First-principles data

Crystal & Space group & Method & Remark & Result \\
\hline
PrPS & Pnma & r2SCAN & 4f levels left out & E$_{hull}$ 0.0 meV per atom; mass density 4.99 g/cm^3 \\
RaCoO2Br & Cmcm & r2SCAN+U & - & E$_{hull}$ 13 meV per atom; mass density 5.60 g/cm^3; formation energy with SOC -1.962 eV/atom \\
Fr$_2$NaAsBr$_6$ & Fm$\bar{3}$m & r2SCAN+rVV10 & - & E$_{hull}$ 20 meV per atom; mass density 5.03 g/cm^3; formation energy with SOC -1.387 eV/atom \\
Li$_4$PN$_3$ & Cc, No. 9 & r2SCAN & - & E$_{hull}$ 46 meV per atom; cohesive energy 3.84 eV/atom; mass density 2.07 g/cm^3 \\